Simulation summary

Calculations on a Cu_Pd center in Cs2PbPdCl6 (Fm-3m) (1 out of 4) with PBEsol (remark: doubtful) yield a density of states within about 0.4 eV of the Fermi level of 0.316 states/eV per atom and a spin polarisation near the Fermi level of -3.29 %.
With r²SCAN+rVV10, we obtain for a neutral Co_Zn center in ScCo4Zn (F-43m) (supercell size: 24 atoms) a density of states within about 0.4 eV of the Fermi level of 0.898 states/eV per atom, a spin polarisation near the Fermi level of -57.05 %, a net spin moment of the cell of 25.48 μB and a largest spin moment on one atom of 1.899 μB.
Calculations on a neutral Mg_Si center in Mg2Rh2Si (P4/mbm) (supercell size: 40 atoms) with BEEF-vdW yield a density of states within about 0.4 eV of the Fermi level of 0.365 states/eV per atom.
Calculations on Zr2C (P-3m1) with PBEsol yield a density of states within about 0.4 eV of the Fermi level of 0.831 states/eV per atom.